[transition-state theory on RPBE//r²SCAN+rVV10] a-HfO₂ (6.7 OH/nm²), reaction O-AlMeCl* + H2O → O-AlCl(OH)* + CH4 (co-reactant's ligand exchange; following O-H* + AlMe2Cl → O-AlMeCl* + CH4; the grafted Al is bonded to one O and one OH of the surface), 1.19 nm² cell (remark: r2SCAN+rVV10 missed its lab check on barriers; one patch of a glass that a learned potential made; the barrier may be largely the molecule's release from another site): log_10 r for barrier crossing from the gas phase (r in s⁻¹ per unoccupied site, p = 1 Torr, T = 100 °C) = -11.4, log_10 r for barrier crossing from the gas phase (r in s⁻¹ per unoccupied site, p = 1 Torr, T = 200 °C) = -8.7, log_10 r for barrier crossing from the gas phase (r in s⁻¹ per unoccupied site, p = 1 Torr, T = 300 °C) = -6.9, log_10 r for barrier crossing from the gas phase (r in s⁻¹ per unoccupied site, p = 1 Torr, T = 400 °C) = -5.7
[PBEsol on r²SCAN+rVV10 geometries] polar o-phase (Pca21) ZrO₂ (001) film with 6 layers of metal ions and vacuum on both sides, polar axis c, 1×2 cell, with 1 × (F⁻ added on the positive face and O replaced by F on the negative face) per 53 Å² cell (remark: not checked against measurements; includes the effect of the field from its faces' net charge; rough, as the bare film leaves this phase): energy change relative to the clean slab per surface charge pair added, with HF uptake and H₂O release (negative if favourable) = -0.714 eV
[LAK ΔSCF on r²SCAN geometries] amorphous InGaZnO_x (In/Ga/Zn molar ratio 2/1/1), O atom (of a hydroxyl; neighbours Zn at 2.02 Å (which has 4 O), In at 2.11 Å (6 O); H at 0.973 Å; 0.97 Å from the defect) at interstitial H (charge -1; as a hydroxyl; nearest metals Zn at 2.6 Å, Ga at 2.7 Å, In at 2.7 Å, In at 2.7 Å and Zn at 3.1 Å) (remark: a learned potential made the glass; it may ionize in a larger cell; metals trap two of the electrons, and in HSE06 such forms are almost never as stable as charge +1; without the cell's charged background, about 0.2 eV higher per unit of positive charge): ΔE_B(O 1s) with respect to the pristine-film O average = 0.69 eV
[r²SCAN on HSE06 geometries] low quartz (SiO₂), O self-interstitial complexed with S on the O site (Oᵢ–S_O), charge +1, spin 1/2, about C1 symmetry, nucleus: O with 1 S at 1.57 Å and 1 Si at 1.69 Å, 1.57 Å from the atom with the most spin: ¹⁷O quadrupolar coupling constant C_Q = -8.35 MHz, Voronoi spin population of the atom = 0.214 electrons
[HSE06] diamond cubic Si [Fd3̄m], Zn on a lattice site complexed with In on a lattice site (Zn_Si–In_Si), net spin 1 μB at charge 0 and 0 μB at charge -1 (remark: such values missed their lab check): spectral width of the emission at T = 0 K (e⁻ capture, initial q = 0) = 0.10 eV, full width at half maximum of the emission band at 0 K for hole capture at charge -1 = 0.05 eV
[r²SCAN+rVV10//rev-vdW-DF2] Al(CH₃)₃ adsorbed on the Ru(0001) surface with 2.5 preadsorbed acetylacetonate ligands per nm², 1.59 nm² cell, acac: acetylacetonate (remark: the same calculation in rev-vdW-DF2 missed its lab check on clean surfaces; an adsorbed state may be short-lived; the clean surface's cell may differ in width; it binds differently on the clean surface): ΔΔE_ads vs. clean surface (positive = weaker binding) = 1.10 eV
[ωB97M-V/SMD//B3LYP-D4] cleavage of the Si–Sb bond between SiH₂(OH) and SbH₂ by NH₂O⁻ (aq), cluster model of antimony-doped Si, 3 further explicit waters, etchant at 1 mol/L, associative path (remark: this method missed its lab check): reactant complex (RC) electronic energy relative to infinitely separated reactants = -75.0 kJ mol⁻¹, electronic energy of transition state 1 (silicon–oxygen bond formation) referenced to the infinitely separated reactants = -49.2 kJ mol⁻¹, ΔE_elec of the first intermediate (adduct) vs. separated reactants = -84.9 kJ mol⁻¹, second-step (Si–Sb bond scission) transition-state electronic energy relative to the reactants at infinite separation = -83.3 kJ mol⁻¹, INT2 electronic energy relative to infinitely separated reactants (bond broken, new substituent on the central atom) = -112.6 kJ mol⁻¹, electronic energy of the third transition state (hydrogen transfer) with respect to the separated reactants = -66.5 kJ mol⁻¹
[rev-vdW-DF2//r²SCAN+rVV10] H-passivated 4H-SiC(0001̄), one H on each outermost C, after 6.1 O per nm² have been taken up, reaction H2O(g) → O(surface) + H2(g), 0.98 nm² cell (remark: r2SCAN+rVV10 missed its lab check on metals; a rebuilt layer, which a real surface needn't reach; on the hexagonally stacked one of this polytype's two terraces; this coverage is unstable against its neighbours, or a lower structure was missed): avg. reaction energy, zero to current coverage = 0.08 eV
[HSE06 on r²SCAN geometries] low-density non-crystalline InGaZnO₄ (mass density 4.75 g/cm³), Ga atom (bonded to 4 O; 2.99 Å from the defect) at an O vacancy (charge 0; the missing O was bonded to 2 In and 1 Ga; nearest metals In at 1.5 Å, Ga at 1.7 Å, Zn at 2.5 Å, In at 2.7 Å and Ga at 3.0 Å) (remark: such values missed their lab check; a learned potential made the glass; includes a lasting rearrangement of the glass): C_Q(⁷¹Ga) = 12.5 MHz
[r²SCAN+rVV10] amorphous GeS2, reaction Ge-S + HBr → Ge-Br + H-S of one molecule with one Ge-S bond, at one 2.21 Å bond picked for a low transition state, with the attacked Ge bonded to 4 S, and the leaving S to 2 Ge at an angle of 99° to the bond (remark: a learned potential made the glass): change in zero-point energy on forming the prereaction complex from the gas-phase molecule and the empty glass = 0.03 eV
[rev-vdW-DF2] SiH₂Cl₂* → SiHCl₂* + H* on Si-terminated IrSi(011) (b < a < c) with 19.1 Ir nm⁻² preadsorbed, 1.57 nm² cell (remark: this method missed its lab check on clean surfaces' barriers; an adsorbed state may be short-lived; the saddle is mainly another motion than the bond's breaking): E_a,rev (from separately adsorbed products) = 2.08 eV
[optB88-vdW//rev-vdW-DF2] CHCNH₂* dissociating to CHCNH* + H* on Al/Cu-terminated θ-CuAl₂(101) (remark: the same calculation in rev-vdW-DF2 missed its lab check; the surface itself rearranges): transition-state energy relative to the adsorbed reactant = 1.44 eV, energy of the activated complex relative to the reactant in the gas phase = -1.11 eV